1. wurtzite AlN (P63mc), P on N's site, charge +1, 1 unpaired electron, no free-carrier scattering, 1e20 defects/cm³, 300 K, relaxation-time approximation: HSE06 (partly with r2SCAN force constants) + T-matrix and Boltzmann transport (remark: the same calculation in r2SCAN missed its lab check on dopants that give free carriers; the defect's scattering is probably a little low; leaves out scattering by the defect's spin or reorientation) frequency up to which the spectral thermal conductivity integrates to 50% of κ_lat 3.1 THz, phonon mean free path ℓ at which the normalised accumulated κ is 50% 410 nm
2. alpha-Al₂O₃ (No. 167), Re on the Al site, charge +1, 3 unpaired electrons, no free-carrier scattering, 1e20 defects/cm³, 300 K, relaxation-time approximation: PBEsol (partly with r2SCAN force constants) + T-matrix and Boltzmann transport (remark: the same calculation in r2SCAN missed its lab check on dopants that give free carriers; the defect's scattering is probably a little low; leaves out scattering by the defect's spin or reorientation; may not be converged in the phonon mesh) frequency up to which the spectral thermal conductivity integrates to 50% of κ_lat 5.2 THz, phonon mean free path ℓ at which the normalised accumulated κ is 50% 26 nm
3. diamond-cubic Ge, O on a lattice site, charge -2, O relaxed off the site, like an interstitial beside a vacancy, no free-carrier scattering, 1e20 defects/cm³, 300 K, relaxation-time approximation: r2SCAN + T-matrix and Boltzmann transport (remark: this method missed its lab check on dopants that give free carriers; rough, as its electronic state depends on the k-points; rough, as an atom is too loosely held to be harmonic; sensitive to a small gap between the defect's levels) frequency up to which the spectral thermal conductivity integrates to 50% of κ_lat 0.85 THz, phonon mean free path ℓ at which the normalised accumulated κ is 50% 520 nm
4. rhombohedral ZnInGaO₄ (No. 160), Na on the Ga site, ordered model, charge -2, no free-carrier scattering, 1e20 defects/cm³, 300 K, relaxation-time approximation: HSE06 (partly with r2SCAN force constants) + T-matrix and Boltzmann transport (remark: the same calculation in r2SCAN missed its lab check on dopants that give free carriers; the defect's scattering is probably a little low; the real, disordered material conducts heat much less well) frequency up to which the spectral thermal conductivity integrates to 50% of κ_lat 1.6 THz, phonon mean free path ℓ at which the normalised accumulated κ is 50% 200 nm
5. 3C-SiC (F-43m), interstitial Au, charge +1, no free-carrier scattering, 1e20 defects/cm³, 300 K, relaxation-time approximation: PBEsol (partly with r2SCAN force constants) + T-matrix and Boltzmann transport (remark: the same calculation in r2SCAN missed its lab check on dopants that give free carriers; the defect's scattering is probably a little low; from a small supercell, whose images affect the defect strongly) frequency up to which the spectral thermal conductivity integrates to 50% of κ_lat 5.3 THz, phonon mean free path ℓ at which the normalised accumulated κ is 50% 120 nm
6. B1 MgO, P on the Mg site, charge +3, no free-carrier scattering, 1e20 defects/cm³, 300 K, relaxation-time approximation: r2SCAN + T-matrix and Boltzmann transport (remark: this method missed its lab check on dopants that give free carriers; the defect's scattering is probably a little low) frequency up to which the spectral thermal conductivity integrates to 50% of κ_lat 5.5 THz, phonon mean free path ℓ at which the normalised accumulated κ is 50% 38 nm
7. zinc-blende GaAs (No. 216), Sc on the Ga site, neutral, 1e20 defects/cm³, 300 K, relaxation-time approximation: HSE06 (partly with r2SCAN force constants) + T-matrix and Boltzmann transport (remark: the same calculation in r2SCAN missed its lab check; from a small supercell, whose images affect the defect strongly) frequency up to which the spectral thermal conductivity integrates to 50% of κ_lat 1.7 THz, phonon mean free path ℓ at which the normalised accumulated κ is 50% 120 nm
8. c-BP, Sn on the P site, charge -1, no free-carrier scattering, 1e20 defects/cm³, 300 K, relaxation-time approximation: r2SCAN + T-matrix and Boltzmann transport (remark: this method missed its lab check on dopants that give free carriers) frequency up to which the spectral thermal conductivity integrates to 50% of κ_lat 6.0 THz, phonon mean free path ℓ at which the normalised accumulated κ is 50% 95 nm
9. zinc-blende AlAs (No. 216), As vacancy, charge +1, no free-carrier scattering, 1e20 defects/cm³, 300 K, relaxation-time approximation: r2SCAN + T-matrix and Boltzmann transport (remark: this method missed its lab check on dopants that give free carriers; the defect's scattering is probably a little low; a lower structure may have been missed; this charge state may not be the stable one; rough, as an atom is too loosely held to be harmonic) frequency up to which the spectral thermal conductivity integrates to 50% of κ_lat 2.4 THz, phonon mean free path ℓ at which the normalised accumulated κ is 50% 36 nm
10. c-Si, Sb on a lattice site, charge +1, no free-carrier scattering, 1e20 defects/cm³, 300 K, relaxation-time approximation: PBEsol (partly with r2SCAN force constants) + T-matrix and Boltzmann transport (remark: the same calculation in r2SCAN missed its lab check on dopants that give free carriers) frequency up to which the spectral thermal conductivity integrates to 50% of κ_lat 1.5 THz, phonon mean free path ℓ at which the normalised accumulated κ is 50% 820 nm
11. monoclinic HfO2 (P21/c), vacancy on O's site, fourfold O site, charge +2, no free-carrier scattering, 1e20 defects/cm³, 300 K, relaxation-time approximation: PBEsol (partly with r2SCAN force constants) + T-matrix and Boltzmann transport (remark: the same calculation in r2SCAN missed its lab check on dopants that give free carriers; the defect's scattering is probably a little low; the host's anharmonic force constants fit less well than usual; a lower structure may have been missed; this charge state may not be the stable one) frequency up to which the spectral thermal conductivity integrates to 50% of κ_lat 2.0 THz, phonon mean free path ℓ at which the normalised accumulated κ is 50% 38 nm
12. cubic BAs (F-43m), interstitial Si, charge +2, no free-carrier scattering, 1e20 defects/cm³, 300 K, relaxation-time approximation: HSE06 (partly with r2SCAN force constants) + T-matrix and Boltzmann transport (remark: the same calculation in r2SCAN missed its lab check on dopants that give free carriers; from a small supercell, whose images affect the defect strongly) frequency up to which the spectral thermal conductivity integrates to 50% of κ_lat 2.1 THz, phonon mean free path ℓ at which the normalised accumulated κ is 50% 970 nm
13. cubic AlSb, Ge on the Sb site, charge -1, no free-carrier scattering, 1e20 defects/cm³, 300 K, relaxation-time approximation: r2SCAN + T-matrix and Boltzmann transport (remark: this method missed its lab check on dopants that give free carriers; the defect's scattering is probably a little low) frequency up to which the spectral thermal conductivity integrates to 50% of κ_lat 1.5 THz, phonon mean free path ℓ at which the normalised accumulated κ is 50% 290 nm
14. zinc-blende GeSi (F-43m), Ta on Si's site, ordered model, charge +1, Ta relaxed off the site, like an interstitial beside a vacancy, no free-carrier scattering, 1e20 defects/cm³, 300 K, relaxation-time approximation: r2SCAN + T-matrix and Boltzmann transport (remark: this method missed its lab check on dopants that give free carriers; the real, disordered material conducts heat much less well) frequency up to which the spectral thermal conductivity integrates to 50% of κ_lat 1.1 THz, phonon mean free path ℓ at which the normalised accumulated κ is 50% 1000 nm
15. zinc-blende BN, As on the N site, charge +2, no free-carrier scattering, 1e20 defects/cm³, 300 K, relaxation-time approximation: HSE06 (partly with r2SCAN force constants) + T-matrix and Boltzmann transport (remark: the same calculation in r2SCAN missed its lab check on dopants that give free carriers; the defect's scattering is probably a little low; rough, as its electronic state depends on the k-points; the force constants are rough) frequency up to which the spectral thermal conductivity integrates to 50% of κ_lat 5.9 THz, phonon mean free path ℓ at which the normalised accumulated κ is 50% 120 nm
16. cubic diamond (C), F interstitial defect, neutral, 1 unpaired electron, 1e20 defects/cm³, 300 K, relaxation-time approximation: r2SCAN + T-matrix and Boltzmann transport (remark: this method missed its lab check; leaves out scattering by the defect's spin or reorientation; rough, as an atom is too loosely held to be harmonic) frequency up to which the spectral thermal conductivity integrates to 50% of κ_lat 12 THz, phonon mean free path ℓ at which the normalised accumulated κ is 50% 360 nm
17. beta-Ga₂O₃, Sn on the Ga site, octahedral Ga site, charge +1, no free-carrier scattering, 1e20 defects/cm³, 300 K, relaxation-time approximation: PBEsol (partly with r2SCAN force constants) + T-matrix and Boltzmann transport (remark: the same calculation in r2SCAN missed its lab check on dopants that give free carriers; the defect's scattering is probably a little low) frequency up to which the spectral thermal conductivity integrates to 50% of κ_lat 2.1 THz, phonon mean free path ℓ at which the normalised accumulated κ is 50% 73 nm
18. rutile GeO2 (P42/mnm), Y on Ge's site, charge -1, no free-carrier scattering, 1e20 defects/cm³, 300 K, relaxation-time approximation: HSE06 (partly with r2SCAN force constants) + T-matrix and Boltzmann transport (remark: the same calculation in r2SCAN missed its lab check on dopants that give free carriers; the defect's scattering is probably a little low) frequency up to which the spectral thermal conductivity integrates to 50% of κ_lat 3.7 THz, phonon mean free path ℓ at which the normalised accumulated κ is 50% 63 nm
19. zinc-blende InAs, Al on the In site, neutral, 1e20 defects/cm³, 300 K, relaxation-time approximation: HSE06 (partly with r2SCAN force constants) + T-matrix and Boltzmann transport (remark: the same calculation in r2SCAN missed its lab check) frequency up to which the spectral thermal conductivity integrates to 50% of κ_lat 1.0 THz, phonon mean free path ℓ at which the normalised accumulated κ is 50% 440 nm
20. cassiterite (SnO₂), P on the Sn site, charge +1, no free-carrier scattering, 1e20 defects/cm³, 300 K, relaxation-time approximation: r2SCAN + T-matrix and Boltzmann transport (remark: this method missed its lab check on dopants that give free carriers; the defect's scattering is probably a little low) frequency up to which the spectral thermal conductivity integrates to 50% of κ_lat 2.6 THz, phonon mean free path ℓ at which the normalised accumulated κ is 50% 93 nm
21. zinc-blende GaP, O on the P site, charge -1, no free-carrier scattering, 1e20 defects/cm³, 300 K, relaxation-time approximation: r2SCAN + T-matrix and Boltzmann transport (remark: this method missed its lab check on dopants that give free carriers; the defect's scattering is probably a little low) frequency up to which the spectral thermal conductivity integrates to 50% of κ_lat 1.6 THz, phonon mean free path ℓ at which the normalised accumulated κ is 50% 480 nm
22. wurtzite GaN (No. 186), O on the N site, charge +1, no free-carrier scattering, 1e20 defects/cm³, 300 K, relaxation-time approximation: r2SCAN + T-matrix and Boltzmann transport (remark: this method missed its lab check on dopants that give free carriers; the defect's scattering is probably a little low) frequency up to which the spectral thermal conductivity integrates to 50% of κ_lat 2.8 THz, phonon mean free path ℓ at which the normalised accumulated κ is 50% 580 nm
23. beta-Si3N4 (P63/m), Er on Si's site, charge -1, no free-carrier scattering, 1e20 defects/cm³, 300 K, relaxation-time approximation: HSE06 (partly with r2SCAN force constants) + T-matrix and Boltzmann transport (remark: the same calculation in r2SCAN missed its lab check on dopants that give free carriers; the defect's scattering is probably a little low; this method makes the pure crystal's conductivity far too high) frequency up to which the spectral thermal conductivity integrates to 50% of κ_lat 5.5 THz, phonon mean free path ℓ at which the normalised accumulated κ is 50% 34 nm
24. zinc-blende InP (F-43m), Se on P's site, charge +1, no free-carrier scattering, 1e20 defects/cm³, 300 K, relaxation-time approximation: PBEsol (partly with r2SCAN force constants) + T-matrix and Boltzmann transport (remark: the same calculation in r2SCAN missed its lab check on dopants that give free carriers; the defect's scattering is probably a little low) frequency up to which the spectral thermal conductivity integrates to 50% of κ_lat 1.2 THz, phonon mean free path ℓ at which the normalised accumulated κ is 50% 340 nm